Computed values

m-HfO₂, C incorporated on the O sublattice adjacent to La incorporated on the Hf sublattice (C_O–La_Hf), oxygen site having 4 hafnium neighbours, mean distance 2.20 Å, excess of spin-up over spin-down worth 0 μB at charge -1 and 1 μB at charge -2, charge -2 relaxed to a metastable form; HISS (remark: a lower electronic state was found; such values missed their lab check); vertical photoionization energy (electron release from charge -2) 4.22 eV